DFT results

HfRbON [R3m] by r2SCAN+rVV10 → total magnetic moment per atom 0.00 μB/atom
Pr2OBr2 [P-4m2], (001) surface plane by r2SCAN+rVV10 → surface energy 0.25 J/m^2
SnHf7O16 [P2] by r2SCAN → G 83 GPa, elastic modulus 216 GPa
Ag3NSeO3 [R3c] by HSE06 → formation energy per atom -0.03 eV/atom
SnMoW16V5Sb [I4mm] by r2SCAN → volume 16.0 A^3/atom
Sn2Ga14In13P27 [P1], NSP calculation by r2SCANh → density 4.55 g/cm³
Sc3Ag4LuS8 [R3m] by HSE06 → computed band gap 2.29 eV
Hf3Y2N6 [C2/m] by r2SCAN → formation energy per atom -1.91 eV/atom